DFT-LDA run on TiMo3 in Fm-3m, at 5 GPa finished: volume per atom = 14.6 Å^3/atom
MACE-MPA-0 (machine-learned potential) run on Hf2ZrTiO8 in C2/m, biaxial ε∥ = +0.5%, (001) plane finished: volume per atom = 12.4 Å^3/atom
EAM (force field) run on Au9CuAg2 in Cmmm, pressurized to 8 GPa finished: volume per atom = 15.8 Å^3/atom
HISS run on Mn2Cr3GaS8 in R-3m (remark: not the ground state) finished: volume per atom = 18.8 Å^3/atom
DFT (PBEsol) run on RaCr2Bi2 in I4/mmm, pressurized to 1 GPa finished: volume per atom = 27.5 Å^3/atom
MACE-MPA-0 (machine-learned potential) run on HfZrNi2Si4 in P4mm, pressurized to 4 GPa finished: volume per atom = 14.6 Å^3/atom
DFT (PBEsol) run on MgAg2Sn in P4/mmm finished: volume per atom = 18.9 Å^3/atom
r2SCAN meta-GGA run on Ge10SiC in Cm finished: volume per atom = 20.5 Å^3/atom
DFT (PBEsol) run on Ag2B2S2TeSe in C2 finished: volume per atom = 17.9 Å^3/atom
DFT (PBEsol) run on Sr2ScTaO6 in P4/mmm, uniaxially strained by +0.5% along [001] finished: volume per atom = 13.2 Å^3/atom
MACE-MPA-0 (machine-learned potential) run on Co2CrGaO6 in R3, biaxial ε∥ = -1.6%, (0001) plane finished: volume per atom = 9.5 Å^3/atom
PET-OMAD-S (machine-learned potential) run on Ag8Si in I4/mmm finished: volume per atom = 16.4 Å^3/atom